DFT results

| formula | space group | method | result |
|---|---|---|---|
| CaAgScTe3 | P21/m | r²SCAN+rVV10 | electron mass (at 5° from a) 0.30 m_e; electron mass (along b) 0.38 m_e; electron mass (at 5° from the normal to the ab plane) 2.1 m_e |
| triclinic MnTi$_{3}$Sb$_{2}$(PO$_{4}$)$_{6}$ | P1 | r²SCAN+U | electron mass (at 3° from [011]) 22 m_e |